Calculated properties

r²SCAN+rVV10 predicts that BaCaMgTe3 (Cmcm) has a mean Bader charge (Ba) of 1.44 e, a mean Bader charge (Ca) of 1.47 e, a mean Bader charge (Mg) of 1.59 e and a mean Bader charge (Te) of -1.50 e.

r2SCAN gives AgZn (Cm) a mean Bader charge (Ag) of -0.22 e and a mean Bader charge (Zn) of 0.22 e.

r2SCAN gives RaBe2As2 (I4/mmm) a mean Bader charge (Ra) of 1.39 e, a mean Bader charge (Be) of 1.57 e and a mean Bader charge (As) of -2.27 e.

r2SCAN predicts that PdAg14Au (Amm2) has a mean Bader charge (Pd) of -0.19 e, a mean Bader charge (Ag) of 0.04 e and a mean Bader charge (Au) of -0.33 e.

r2SCAN gives Y3IrIn3Si2 (P-62m) a mean Bader charge (Y) of 1.62 e, a mean Bader charge (Ir) of -1.81 e, a mean Bader charge (In) of 0.05 e and a mean Bader charge (Si) of -1.60 e.

r2SCAN gives LiLaPdGe2 (I-4m2) a mean Bader charge (Li) of 0.84 e, a mean Bader charge (La) of 1.54 e, a mean Bader charge (Pd) of -0.81 e and a mean Bader charge (Ge) of -0.79 e.

r2SCAN predicts that Nb12Ga3Ge (Pmmm) has a mean Bader charge (Nb) of 0.32 e, a mean Bader charge (Ga) of -0.89 e and a mean Bader charge (Ge) of -1.17 e.

r²SCAN+rVV10 predicts that BaRhAuSb2 (P4/nmm) has a mean Bader charge (Ba) of 1.28 e, a mean Bader charge (Rh) of -0.77 e, a mean Bader charge (Au) of -0.61 e and a mean Bader charge (Sb) of 0.05 e.

r²SCAN+rVV10 predicts that BeBrCl (Ima2) has a mean Bader charge (Be) of 1.71 e, a mean Bader charge (Br) of -0.83 e and a mean Bader charge (Cl) of -0.88 e.

r2SCAN predicts that La3Pt4Ga4 (Immm) has a mean Bader charge (La) of 1.56 e, a mean Bader charge (Pt) of -1.45 e and a mean Bader charge (Ga) of 0.28 e.

r2SCAN gives MnCoPdAl (F-43m) a mean Bader charge (Mn) of 0.67 e, a mean Bader charge (Co) of -0.68 e, a mean Bader charge (Pd) of -1.74 e and a mean Bader charge (Al) of 1.75 e.

r²SCAN+rVV10 gives GaGe2Bi (I-42d) a mean Bader charge (Ga) of 0.34 e, a mean Bader charge (Ge) of -0.20 e and a mean Bader charge (Bi) of 0.06 e.

r2SCAN gives Ba8Hf3Sb4O24 (I4/mmm) a mean Bader charge (Ba) of 1.59 e, a mean Bader charge (Hf) of 2.70 e, a mean Bader charge (Sb) of 3.01 e and a mean Bader charge (O) of -1.37 e.

r2SCAN gives K3Ag(SO4)2 (P-3m1) a mean Bader charge (K) of 0.89 e, a mean Bader charge (Ag) of 0.79 e, a mean Bader charge (S) of 4.04 e and a mean Bader charge (O) of -1.44 e.

r²SCAN+rVV10 gives HgTcO4Cl (C2/m) a mean Bader charge (Hg) of 1.12 e, a mean Bader charge (Tc) of 2.63 e, a mean Bader charge (O) of -0.83 e and a mean Bader charge (Cl) of -0.42 e.

r²SCAN+U gives Sr3AgFe2O8 (Pmm2) a mean Bader charge (Ag) of 0.99 e, a mean Bader charge (Sr) of 1.62 e, a mean Bader charge (Fe) of 1.94 e and a mean Bader charge (O) of -1.22 e.